Calculated properties

| formula | system | functional | remark | ¹⁷O NMR quadrupolar coupling parameter C_Q [MHz] |
|---|---|---|---|---|
| melt-quenched amorphous InGaZnO4 (quench rate 270 K/ps) | O atom (bonded to 1 In and 2 Zn at 1.85 to 2.08 Å), quenched, defect-free, sample ID 2 | HSE06 on r2SCAN geometries | such values missed their lab check; a learned potential made the glass | 3.20 |